First-principles data

Mn4FePtNi4 (space group No. 83); DFT-r2SCAN; transverse speed of sound in a polycrystal 2.882 km/s; elastic Debye temperature 410.1 K
Mo2CoNi2Si4 (space group No. 164), (10-10) surface, 6.5 Å film; SG4; density of states within about 0.2 eV of the Fermi level 0.687 states/eV per atom
Hf3Cu (space group P4/mmm), Ni substituting for Cu, 1 in 8; SevenNet-0 (machine-learned potential); substitution energy -0.59 eV
Ga3AlP2As2 (space group No. 42); vdW-DF2; theoretical band gap 0.42 eV
Ca6Pt5Ag, (010) slab, about 7 Å thick ({110} on the underlying cubic axes), with Sr for the outermost Ca; DFT-HSE06 (remark: doubtful); work function 2.42 eV
YTi3Pd12 (space group P4/mmm), neutral Ti vacancy (site 2 of 2), 32-atom cell; DFT-r2SCAN; mean outward shift of the defect site's first shell of neighbours -0.010 Å; largest shift of a host atom 0.183 Å
Pd3Tl2Se2 (space group No. 166), Se-site P, 1 in 8; MS-B86bl; density of states within about 0.4 eV of the Fermi level 0.474 states/eV per atom
CaLaPt4In2 (space group No. 187), Pt-site Ag (next to 3 Ca, 3 In, 1 La and 4 Pt), 1 in 16; MACE-MPA-0 (machine-learned potential); substitution energy 0.66 eV
RhCuAl2 (space group No. 225), neutral vacancy on the Rh sublattice, 32-atom cell; DFT-r2SCAN; mean outward shift of the defect site's first shell of neighbours -0.038 Å; largest shift of a host atom 0.038 Å
LiLa2CuO2S2 (space group No. 115), Cu-site Mg, 1 in 4; DFT-r2SCAN; substitution energy 0.43 eV
Co7Ni (space group No. 71); EAM (force field); volume 11.1 Å³/atom
K2Li2RhO4 (space group C2/m), Se substituting for O (3-fold site), 1 in 16; BLYP; theoretical widest gap near the Fermi level 1.019 eV; theoretical gap between filled and empty levels 0.000 eV